{"compound": "LuSc3Ga2Al2O12", "space_group": "R3", "system": "ε_[0001] = +2.4%, uniaxial", "method": "GGA-PBE", "remark": "without LO-TO splitting", "maximum zone-center phonon frequency (no LO-TO splitting) [cm^-1]": 677}
{"compound": "AlB2-type scandium diboride", "system": "uniaxially strained by -1.5% along [1-100], zero transverse strain", "method": "r²SCAN", "remark": "without LO-TO splitting", "maximum zone-center phonon frequency (no LO-TO splitting) [cm^-1]": 796}
{"compound": "Hg3GaN", "space_group": "Pm-3m", "method": "GGA-PBEsol", "remark": "without LO-TO splitting", "maximum zone-center phonon frequency (no LO-TO splitting) [cm^-1]": 296}
{"compound": "B2 YRh", "system": "ε_[001] = -0.75%, uniaxial", "method": "GGA-PBEsol", "remark": "without LO-TO splitting", "maximum zone-center phonon frequency (no LO-TO splitting) [cm^-1]": 147}
{"compound": "SnHgZnTe3", "space_group": "Cm", "method": "MACE-MPA-0+D3(BJ) (machine-learned potential)", "remark": "without LO-TO splitting", "maximum zone-center phonon frequency (no LO-TO splitting) [cm^-1]": 176}
{"compound": "La3PbN", "space_group": "Pm-3m", "system": "at a pressure of 1 GPa", "method": "PET-MAD-S 1.6 (machine-learned potential)", "remark": "without LO-TO splitting", "maximum zone-center phonon frequency (no LO-TO splitting) [cm^-1]": 259}
{"compound": "CdCu3O4", "space_group": "Pm-3m", "method": "GGA-PBEsol", "remark": "without LO-TO splitting", "maximum zone-center phonon frequency (no LO-TO splitting) [cm^-1]": 590}
{"compound": "In3PAs2", "space_group": "Pmm2", "system": "+2% biaxial strain in the (001) plane", "method": "r²SCAN", "remark": "without LO-TO splitting", "maximum zone-center phonon frequency (no LO-TO splitting) [cm^-1]": 315}